Simulation summary

crystal, space group, system, method, remark, result
YMnRh2, P4/mmm, -, PET-OMat-S (machine-learned potential), -, E_form -0.5 eV per atom
monoclinic Cs2TiF2I4, "C2/m, No. 12", -, HSEsol, -, calculated minimum direct band gap 1.868 eV; median of the optical transition energies 7.630 eV
tetragonal Mn3Pd4In, "I4/mmm, No. 139", -, PET-OMat-S (machine-learned potential), not the ground state; without LO-TO splitting, highest phonon wavenumber at q = 0 (without LO–TO splitting) 221 cm-1
rhombohedral InGaSe2, "R-3m, No. 166", -, PET-OMat-S (machine-learned potential), -, volume 24 Å³/atom
Li2Ta2SeTe3, P3m1, at 1 GPa, PBEsol, -, volume 21 Å³/atom
ZnBr2, -, sheet, LDA, -, average in-plane Young's modulus of the sheet 40.27 N/m
PdCo2PtSn2, P3m1, -, LDA, -, density of states within about 0.2 eV of the Fermi energy 0.840 states/eV per atom; spin polarization near EF -13.76 %; highest spin magnetic moment among all atomic sites 0.163 μ_B
Fe2Co2Ga, R-3m, -, r2SCAN, -, elastic tensor component C13 84.19 GPa; elastic tensor component C33 348.5 GPa; elastic tensor component C44 80.93 GPa; highest spin magnetic moment among all atomic sites 2.886 μ_B; orbital contribution to the magnetic moment of the most magnetic element 0.045 μ_B; ν (Hill average) 0.269
orthorhombic Y2Ni3, "Cmce, No. 64", same cell size and shape as Sc2Ni3, HSE06, -, calculated VBM–CBM gap 0.0 eV
monoclinic NbReSe4, "Pm, No. 6", -, HSE06+D3(BJ), -, volume 19 Å³/atom
tetragonal Sc5SnS4, "I4/m, No. 87", -, r2SCAN, -, mass density 4.043 g/cm³; average distance from each atom to its closest neighbor 2.616 Å; unit-cell edge length a 8.472 Å; unit-cell edge length c 5.398 Å; ⟨d⟩ from the S site to its 6 NNs 2.669 Å
cubic La2CdS4, "Fd-3m, No. 227", -, LDA, -, harmonic mean of the directional hole effective masses 0.629 m_e
tetragonal Ag8Tl, "I4/mmm, No. 139", -, PET-MAD-S 1.6 (machine-learned potential), -, bulk elastic modulus 76 GPa
PbMgSSe, R3m, -, HSE06, -, calculated minimum direct band gap 1.465 eV
Rb3RhH6, Fm-3m, at 3 GPa, HSEsol, -, calculated minimum direct band gap 4.699 eV; median of the optical transition energies 8.888 eV
orthorhombic MoIrCo5Al, "Amm2, No. 38", (100) in-plane biaxial strain of -0.5%, r2SCAN, -, longest Mo bond length in the first coordination shell 2.658 Å; strain perpendicular to the (100) plane 0.340 %